Computed values

| Formula | Symmetry | System | Theory | Remark | Result |
|---|---|---|---|---|---|
| CoRu2 | Cmcm, orthorhombic | - | DFT (PBEsol) | - | density of electronic states g(E) within roughly 0.2 eV on either side of the Fermi level 1.245 states/eV per atom; Voigt–Reuss–Hill shear modulus 181.7 GPa; Young's modulus (Voigt–Reuss–Hill average) 458.5 GPa; Poisson's ratio (Voigt–Reuss–Hill average) 0.262; isotropic aggregate VP 6.921 km s⁻¹; transverse elastic wave velocity in the polycrystal 3.933 km s⁻¹ |
| PtV2Ge4 | R-3m, rhombohedral | - | DFT-LDA | - | density of electronic states g(E) within roughly 0.2 eV on either side of the Fermi level 0.906 states/eV per atom; maximum site-projected spin moment 0.000 Bohr magnetons |
| Sr2Au3Ag4 | Fmmm, orthorhombic | - | DFT (r2SCAN) | - | density of electronic states g(E) within roughly 0.2 eV on either side of the Fermi level 0.319 states/eV per atom |
| Sr3LaSe4 | Cmmm, orthorhombic | - | DFT (r2SCAN) | - | density of electronic states g(E) within roughly 0.2 eV on either side of the Fermi level 0.291 states/eV per atom |
| BaAgGa3 | I4mm | +1.12% shear strain between [001] and [100] | AM05 | - | density of electronic states g(E) within roughly 0.2 eV on either side of the Fermi level 0.416 states/eV per atom |
| RuNi2Al3 | P-3m1, trigonal | - | vdW-DF-cx | - | density of electronic states g(E) within roughly 0.2 eV on either side of the Fermi level 0.512 states/eV per atom |
| Ir7Sn | Fm-3m, cubic | +2.4% uniaxial strain parallel to [110] | vdW-DF-cx | - | density of electronic states g(E) within roughly 0.2 eV on either side of the Fermi level 0.854 states/eV per atom |
| quaternary Heusler MnFeCoGa | - | under biaxial strain of +1.5% in the (001) plane | DFT (PBEsol) | - | density of electronic states g(E) within roughly 0.2 eV on either side of the Fermi level 0.951 states/eV per atom; average band velocity magnitude at EF 1.096 10⁵ m/s; degree of spin polarisation around EF 90.39 %; maximum site-projected spin moment 2.436 Bohr magnetons; elastic strain energy 1.084 meV atom⁻¹; direction-averaged in-plane stress σip (positive for tension) 2.032 GPa |
| FeAg3 | Pm-3m | - | r2SCAN+SOC | not the ground state; doubtful: the run may have ended in a false, metastable or unconverged electronic or spin state | density of electronic states g(E) within roughly 0.2 eV on either side of the Fermi level 1.441 states/eV per atom; maximum site-projected spin moment 3.344 Bohr magnetons; maximum absolute local orbital moment 0.154 Bohr magnetons |
| TaNi4 | R-3m | - | DFT (PBEsol) | - | density of electronic states g(E) within roughly 0.2 eV on either side of the Fermi level 1.553 states/eV per atom; degree of spin polarisation around EF -50.33 %; Voigt–Reuss–Hill shear modulus 67.94 GPa; Young's modulus (Voigt–Reuss–Hill average) 183.2 GPa; elastic modulus C11 297.1 GPa; elastic modulus C12 166.7 GPa |
| CoGe (cobalt monogermanide) | P6/mmm, hexagonal | - | DFT-LDA | - | density of electronic states g(E) within roughly 0.2 eV on either side of the Fermi level 0.442 states/eV per atom |
| VGe2 (vanadium digermanide) | P6222, hexagonal | +3.6% (11-20) biaxial strain, out-of-plane dimension fixed | DFT (PBEsol) | - | density of electronic states g(E) within roughly 0.2 eV on either side of the Fermi level 0.698 states/eV per atom; elastic strain energy 40.87 meV atom⁻¹; direction-averaged in-plane stress σip (positive for tension) 11.63 GPa |
| Zr2TiAg3 | P4/mmm, tetragonal | cell parameters taken from Zr2TiZn3 | DFT (PBEsol) | - | density of electronic states g(E) within roughly 0.2 eV on either side of the Fermi level 1.232 states/eV per atom; degree of spin polarisation around EF 4.25 %; maximum site-projected spin moment 0.459 Bohr magnetons |
| ScAgGa | P-6m2, hexagonal | - | DFT (PBEsol) | - | density of electronic states g(E) within roughly 0.2 eV on either side of the Fermi level 0.714 states/eV per atom; average band velocity magnitude at EF 4.432 10⁵ m/s |
| InAlO3 | Pm-3m, cubic | - | DFT-LDA | doubtful | density of electronic states g(E) within roughly 0.2 eV on either side of the Fermi level 0.311 states/eV per atom |
| TaV8Mo | C2/m, monoclinic | - | hybrid DFT (HSE06) | - | density of electronic states g(E) within roughly 0.2 eV on either side of the Fermi level 1.010 states/eV per atom |
| Ti2V4Pd3 | Fmm2, orthorhombic | strained +1.5% in shear between [010] and [001] | hybrid DFT (HSE06) | - | density of electronic states g(E) within roughly 0.2 eV on either side of the Fermi level 0.693 states/eV per atom; elastic strain energy 0.879 meV atom⁻¹; shear stress 1.274 GPa |
| WReTe4 | Cmm2, orthorhombic | - | rMS-RPBEl | - | density of electronic states g(E) within roughly 0.2 eV on either side of the Fermi level 0.358 states/eV per atom |
| Cr3Ge | Pm-3n | - | DFT-LDA | - | density of electronic states g(E) within roughly 0.2 eV on either side of the Fermi level 0.759 states/eV per atom |
| Co3Cu | P-6m2, hexagonal | +1.6% (0001) biaxial strain, out-of-plane dimension fixed | rSCAN | - | density of electronic states g(E) within roughly 0.2 eV on either side of the Fermi level 0.908 states/eV per atom; average band velocity magnitude at EF 2.927 10⁵ m/s; degree of spin polarisation around EF -70.33 %; maximum site-projected spin moment 1.819 Bohr magnetons |
| MgCdCo2O4 | Cmmm, orthorhombic | - | DFT (PBEsol) | - | density of electronic states g(E) within roughly 0.2 eV on either side of the Fermi level 1.076 states/eV per atom; degree of spin polarisation around EF -76.08 %; maximum site-projected spin moment 2.452 Bohr magnetons |
| NbWMo2 | Fm-3m, cubic | cell parameters taken from NbWCr2 | revTPSS | - | density of electronic states g(E) within roughly 0.2 eV on either side of the Fermi level 0.474 states/eV per atom |
| In2SnC | P63/mmc, hexagonal | - | r2SCAN+SOC | - | density of electronic states g(E) within roughly 0.2 eV on either side of the Fermi level 0.224 states/eV per atom |
| MgTiAg4 | Cmmm, orthorhombic | -0.75% uniaxial strain parallel to [100] | hybrid DFT (HSE06) | - | density of electronic states g(E) within roughly 0.2 eV on either side of the Fermi level 0.320 states/eV per atom; elastic strain energy 0.503 meV atom⁻¹; uniaxial normal stress (compression negative) -1.243 GPa |